First-principles data

According to PBE+D3(BJ), SnMgO2 (P4mm, tetragonal) has a volume per atom of 17.1 Å3/atom. According to MACE-MPA-0 (machine-learned potential), BaCaMg2Zn2 (Amm2) (+2% biaxial strain in the (100) plane) has a volume per atom of 27.0 Å3/atom. At the PBE+D3(BJ) level, ordered ZrSe0.5Te1.5 (P3m1, trigonal) shows a volume per atom of 28.1 Å3/atom. According to DFT-PBE, In3Cu5O4 (Pm, monoclinic) (pressurized to 4.5 GPa) has a volume per atom of 15.0 Å3/atom.